Computed values

| crystal | case | method | remark | result |
|---|---|---|---|---|
| amorphous SiO2 with 4.1 OH/nm² | reaction O-H* + Ru(EtCp)2 → O-Ru(EtCp)* + EtCpH (Ru(EtCp)2 = bis(ethylcyclopentadienyl)ruthenium) at a full inhibitor layer of methanesulfonic acid (bound by MeSO3H + OH* → CH3SO3* + H2O; 3.4 per nm²), less one molecule per cell,, 1.45 nm² slab cell, gas phase at 10 Pa | transition-state theory on optB88-vdW//r²SCAN+rVV10 | not checked against measurements; one patch of a glass that a learned potential made; the slab has a lower form; with estimated vibrations | log10 k in s⁻¹ for the product desorption step at 250 °C 11.2 |
| β-Si3N4(0001) with 6.0 OH and 6.0 NH per nm² | reaction C4H12NSi* + H2O → C4H13NOSi + H* at a full inhibitor layer of bis(dimethylamino)dimethylsilane (bound by SiMe2(NMe2)2 + H* → SiC4H12N* + C2H7N; 2.0 per nm²), 1.50 nm² cell, gas at 10 Pa | transition-state theory on r²SCAN+rVV10 | this method missed its lab check on layers' densities and losses; the slab has a lower form | log10 k in s⁻¹ for the product desorption step at 250 °C 9.4; log10 γ (γ = reaction probability per collision) at 250 °C -15.0 |
| amorphous HfO2 with 6.7 OH per nm² | reaction C4H12NOSi* + H* → C4H13NOSi at a full inhibitor layer of bis(dimethylamino)dimethylsilane (bound by SiMe2(NMe2)2 + H* → SiC4H12N* + C2H7N; 1.7 per nm²), 1.19 nm² cell | transition-state theory on r²SCAN+rVV10 | this method missed its lab check on layers' densities and losses; one patch of a glass that a learned potential made | log10 k in s⁻¹ for the product desorption step at 250 °C 5.0 |